At the hybrid DFT (HSE06) level, Cu₃PS₄ (space group P-43m) shows a calculated minimum direct band gap of 1.32 eV, a calculated electronic band gap Eg with SOC included of 0.80 eV and a calculated spin-orbit-corrected direct band-gap energy of 1.31 eV.
According to DFT (r2SCAN), CaMg₃Cu₂ (space group P6/mmm) has a plasma energy ħω_p of 5.82 eV, a root-mean-square Fermi velocity of 8.21 ×10⁵ m/s, an electrical resistivity times electron MFP of 13.1 ×10⁻¹⁶ Ω m², a smallest intraband plasma frequency of 5.08 eV, a max. plasma freq. of 7.07 eV and a ρ0λ along the best axis of 9.58 ×10⁻¹⁶ Ω m².
According to DFT (r2SCAN), KTiS₂ (space group R-3m) has a Vzz at the K nucleus of -3.42 ×10²¹ V/m², a K quadrupolar asymmetry parameter ηQ of 0.00, a magnitude of CQ(K) of 4.98 MHz, a highest pure quadrupole resonance frequency of potassium of 2.49 MHz, a Vzz at the Ti nucleus of -0.59 ×10²¹ V/m² and a Ti quadrupolar asymmetry parameter ηQ of 0.00.
At the DFT (r2SCAN) level, Ir₃Ge₂P₂ (space group P2₁/c) shows a mean net atomic charge of Ir from Bader analysis of -0.46 e, a mean net atomic charge of Ge from Bader analysis of 0.54 e and a mean net atomic charge of P from Bader analysis of 0.15 e.